When Zn<sub>3</sub>BeTe<sub>4</sub> in P-43m is calculated with HSE06, the theoretical minimum direct band gap is 2.73 eV.

When Li<sub>2</sub>PtO<sub>2</sub> in Immm (element: Li) is calculated with HSE06, the average lithium binding energy is 3.67 eV, the average potential vs. Li metal for complete Li removal is 3.67 V, the relative volume increase over the lattice with all lithium extracted is 18.7 %, the energy above the convex hull of competing phases for the host emptied of all lithium is 572 meV atom⁻¹ and the theoretical band gap after complete Li removal is 0.00 eV.

We ran HSE06 on KVO<sub>2</sub>(SO<sub>4</sub>)·H<sub>2</sub>O in P2<sub>1</sub>/c and found that its net magnetic moment μ is 0.00 Bohr magnetons per atom.

When ZnAlON in Pmc21 is calculated with r²SCAN, the largest principal value of the r2SCAN BTE lattice thermal conductivity tensor at 300 K is 40.43 W m⁻¹ K⁻¹.

We ran HSE06 on GaAl2P3 in Cc and found that its largest principal value of the lattice thermal conductivity tensor at 300 K (HSE06, phonon BTE) is 42.80 W m⁻¹ K⁻¹.

We ran r2SCAN+rVV10 on Ho2AlS in R-3m and found that its atomic volume is 22.9 Å³/atom.

We ran r²SCAN on Zn<sub>2</sub>Al<sub>2</sub>S<sub>5</sub> in C2 and found that its net magnetic moment μ is 0.00 Bohr magnetons per atom.

When Co2Si-type Sr<sub>2</sub>Ge is calculated with HSE06, the theoretical band-gap energy is 0.78 eV.

We ran r²SCAN on the (100) surface of Ti4N5 in I4/m and found that its E<sub>surf</sub> is 1.47 J/m².

When Pt<sub>3</sub>S<sub>4</sub> in R-3m is calculated with optB86b-vdW, the density is 9.51 g/cm3, the energy relative to competing phases is 69 meV atom⁻¹ and the total DOS at the Fermi energy is 0.32 per eV per atom.

When the (201) face of fct CoPt is calculated with r²SCAN, the work function is 4.79 eV.

When Ni7PdSn8 in P-1 is calculated with r²SCAN, the density is 8.75 g/cm3, the energy relative to competing phases is 10 meV atom⁻¹, the cohesive energy is 4.16 eV per atom and the total DOS at the Fermi energy is 0.46 per eV per atom.

We ran r2SCAN+U on La4MgMo2O12 in P-1 and found that its shear modulus is 73 GPa and its elastic modulus is 186 GPa.

When Nb<sub>2</sub>MoOs in Fm-3m is calculated with r²SCAN, the net magnetic moment μ is 0.00 Bohr magnetons per atom.

We ran r²SCAN on BaSe3 in P-421m and found that its shear modulus is 20 GPa and its elastic modulus is 51 GPa.

We ran Eliashberg theory (on r2SCAN's linear response, with PBEsol's spin-orbit correction) on Hf<sub>2</sub>ZrC<sub>3</sub> in P-3m1 and found that its r2SCAN electronic specific heat coefficient γ, including any spin-orbit correction is 1.70 mJ/(mol K²), its superconducting transition temperature from anisotropic Eliashberg theory in r2SCAN, including any correction for spin-orbit coupling is 0.0 K, its λ<sub>e</sub>-ph is 0.17, its r2SCAN-based isotropic Migdal–Eliashberg critical temperature corrected for spin-orbit interaction where applicable is 0.0 K, its λ⟨ω²⟩ (r2SCAN, with any SOC correction) is 440 meV² and its logarithmic average phonon frequency ω<sub>log</sub> is 39.7 meV.

When RbBS2 in R-3c is calculated with HSE06, the theoretical band-gap energy is 3.86 eV.

We ran r²SCAN on perovskite BiInO<sub>3</sub> in Pna2<sub>1</sub> and found that its density is 8.73 g/cm3, its energy relative to competing phases is 29 meV atom⁻¹ and its cohesive energy is 4.18 eV per atom.

We ran Meep, on r2SCAN with the gap of HSE06 on ZnAlSbTe in P3m1 and found that its extinction ratio of the wire grid at 193 nm is 17.9 dB and its WGP transmittance at 193 nm is 33 %.

When SrBi<sub>2</sub>O<sub>6</sub> in P-31m is calculated with PBEsol, with HSE06's band energies, the μ(m*<sub>DOS</sub>/m<sub>0</sub>)^(3/2) for electrons is 21 cm²/Vs and the μ<sub>e</sub> ∥ c in a uniaxial crystal is 51 cm²/Vs.

When ordered K<sub>1.5</sub>Na<sub>0.5</sub>FeO<sub>4</sub> in P-3m1 is calculated with r2SCAN+U+rVV10, the density is 3.01 g/cm3 and the energy relative to competing phases is 97 meV atom⁻¹.

We ran DD-r2SCANH with spin-orbit coupling on wakefieldite (YVO<sub>4</sub>) and found that its bandgap difference (lowest direct − fundamental, DD-r2SCANH) is 0.00 eV.

When O3-NaScO<sub>2</sub> (temperature: 300, bands: hse06, carriers: electrons, doping: 19) is calculated with r2SCAN's bands fitted to HSE06's (without spin-orbit coupling), the electronic gap of the bands employed (HSE06 hybrid functional) is 5.83 eV.

When CaCu<sub>6</sub>In<sub>6</sub> in Immm is calculated with r²SCAN, the B<sub>0</sub> is 90 GPa.

We ran HSE06 on MgSb<sub>4</sub>O<sub>9</sub> in P2/c and found that its net magnetic moment μ is 0.00 Bohr magnetons per atom.

When SrSc2(SeO3)4 in P-1 is calculated with r2SCANh, the E<sub>form</sub> is -1.98 eV per atom.

When Ca<sub>2</sub>VN<sub>3</sub> in C2/c is calculated with r²SCAN, the shear modulus is 55 GPa and the elastic modulus is 141 GPa.

We ran r2SCAN+U on BaMn<sub>2</sub>O<sub>4</sub> in Pbcn and found that its E<sub>form</sub> is -2.39 eV per atom.

Experimentally, GeS2 (phase not stated) has a density of 3.01 g/cm³ and a cohesive energy of 3.63 eV per atom (heats of formation). We ran r²SCAN on GeS<sub>2</sub> in I-42d and found that its density is 3.13 g/cm3, its energy relative to competing phases is 7 meV atom⁻¹ and its cohesive energy is 3.66 eV per atom.

When CsCuAu2S2 in C2/m is calculated with HSE06, the E<sub>form</sub> is -0.62 eV per atom.

We ran r²SCAN on MgGaON in Pca21 and found that its r2SCAN electron-phonon coupling constant λ at a doping of 0.05 electrons per atom is 0.172, its α²F-weighted log-average phonon energy from r2SCAN with 0.05 excess electrons per atom is 44.6 meV, its superconducting T<sub>c</sub> from an anisotropic r2SCAN calculation with 0.05 extra electrons/atom is 0.0 K and its T<sub>c</sub> at 0.05 e/atom electron doping (r2SCAN) is 0.0 K.

When MgGa2SiN4 in Pmn21 is calculated with r2SCAN+rVV10, the density is 4.71 g/cm3, the energy relative to competing phases is 6 meV atom⁻¹ and the cohesive energy is 5.05 eV per atom.